Computed values

* Sn3PtS6Te2 (space group Cm), neutral S vacancy (site 1 of 4), 24-atom cell, from the pure elements: DFT-HSE06 formation energy E_f 1.61 eV